DFT results

InGaAsSb [#9] was studied in r2SCAN meta-GGA, where its D$_{calc}$ equals 5.553 g cm⁻³, its average nearest-neighbour interatomic distance equals 2.566 Å, its unit-cell edge length a equals 8.671 Å, its cell parameter along the b axis equals 8.670 Å, its c-axis lattice parameter equals 7.424 Å and its ∠(a, c) of the conventional cell equals 125.2 °.

Within HSE06 hybrid DFT, InAl3As2Sb2 [R3m] is found to have a calculated minimum direct band gap of 1.098 eV, a reciprocal of the direction-averaged inverse hole effective mass of 0.200 m_0, a Hill-averaged shear modulus G$_{H}$ of 34.03 GPa, an aggregate Young's modulus Y (VRH) of 85.91 GPa, an elastic tensor component C$_{11}$ of 111.0 GPa and an elastic tensor component C$_{12}$ of 37.14 GPa.

Within HSE06 hybrid DFT, CdZn$_{2}$SSe$_{2}$ [#8] (under uniaxial strain of +3% in the [100] direction, other dimensions fixed) is found to have a calculated band-gap energy of 1.94 eV.

Within DFT-LDA, MgZnHg$_{4}$S$_{5}$Se [#8] (remark: doubtful: it includes the strain energy of another functional's geometry) is found to have a formation energy per atom of -0.52 eV per atom.

Y$_{3}$Zr$_{3}$Sb$_{5}$As [#8] was studied in HSE12, where its atomic volume equals 25.9 Å^3/atom.

Within r2SCAN meta-GGA, NaTlFe$_{2}$S$_{4}$ [#5] (remark: doubtful: it relaxed to a cell whose proportions differ from the given one's by over 8%) is found to have an electron band mass of 2.67 m_0.

Within PET-OMat-S (machine-learned potential), Hg3ZnSe2Te2 [R3m] is found to have a formation energy per atom of -0.24 eV per atom.

Within HSE06 hybrid DFT, Cu$_{4}$SnGeS$_{6}$ [#8] is found to have an atomic volume of 19.5 Å^3/atom.

Ca$_{2}$SnGeSe$_{4}$ [#10] (-2.25% (001) biaxial strain) was studied in DFT-LDA, where its atomic volume equals 23.8 Å^3/atom.

Mo$_{3}$Ru$_{4}$Al [#65] was studied in AM05, where its density of states N(E) averaged over approximately E$_{F}$ ± 0.2 eV equals 0.643 states/eV per atom.

Within r2SCAN+D3(BJ), K6PbGeSe6 [Cm] (remark: doubtful: it includes the strain energy of another functional's geometry) is found to have a formation energy per atom of -1.12 eV per atom.

Pt$_{2}$Cu$_{2}$Al [#139] was studied in PET-OMat-S (machine-learned potential), where its elastic tensor component C$_{44}$ equals 89.46 GPa, its VRH Poisson's ratio equals 0.341, its speed of sound (longitudinal, polycrystalline) equals 4.388 km s⁻¹, its transverse acoustic velocity v$_{T}$ in polycrystalline form equals 2.153 km s⁻¹ and its θ$_{D}$ from the mean sound velocity equals 300.8 K.

half-Heusler TiIrSb was studied in HSE06 hybrid DFT (remark: without LO-TO splitting), where its highest-frequency Γ mode without LO–TO splitting equals 237 cm^-1.

CoSn$_{2}$ (cobalt distannide) [#140] (+1.5% strain applied along the [110] axis) was studied in MS2, where its density of states N(E) averaged over approximately E$_{F}$ ± 0.2 eV equals 0.422 states/eV per atom.

Within DFT-LDA, VNi$_{2}$Si$_{3}$ [#115] is found to have a lowest Γ-point phonon frequency excluding acoustic modes (imaginary reported as negative) of 175.0 cm^-1.

BeAg2I4 [I-42m] was studied in GFN1-xTB (tight binding), where its incompressibility equals 16 GPa.